Computed values

[DFT-r2SCAN] Sr2Pt4AgAs3 in P-4m2: volumetric mass density = 10.57 g/cc, avg. NN distance r_NN = 2.677 angstrom, a-axis length = 4.488 angstrom, unit cell dimension c = 10.04 angstrom, average first-shell bond length around the As site = 2.560 angstrom
[TASK] C8H10N2 in P21/c: directionally averaged hole effective mass (harmonic mean) = 1.753 m0
[DFT-HSE06] CuZrF6 in I4/m: calculated band gap E_g = 4.36 eV
[DFT-r2SCAN] MnPtPdCu in F-43m (remark: not the ground state): cell volume per atom = 14.1 Å³/atom